Computed values

formula	symmetry	case	functional	result	experimental value
3C-SiC	#216	+2.4% strain along [110], no Poisson relaxation	MS2	orientationally averaged effective hole mass (harmonic average) 0.497 m_0; energy difference ΔE with respect to the unstrained lattice 9.281 meV/atom; uniaxial stress (+ tensile, − compressive) 11.92 GPa	unstrained SiC (3C, F-43m): hole mass = 0.45 m_e
α-LaC₂	-	12 GPa	DFT-PBEsol	density of states N(E) averaged over approximately EF ± 0.2 eV 0.298 states/eV per atom; average Fermi velocity 7.966 10⁵ m/s; Drude plasma energy ħω_p averaged over directions 6.223 eV; Drude ħω_p (ab-plane component) 5.804 eV; bare c-axis plasma frequency ωp,c 6.987 eV; ⟨ρλ⟩ (orientational average) 11.34 10⁻¹⁶ Ω m²	-
2H-ZnS	-	biaxial ε∥ = -2%, (0001) plane	DFT-PBE	calculated band gap 2.29 eV	unstrained ZnS (2H, P63mc): band gap = 3.91 eV (2 K, gap at Gamma)
cubic K₈TeSe₃	#221	-	PET-OMAD-S (machine-learned potential)	bulk modulus K 16 GPa	-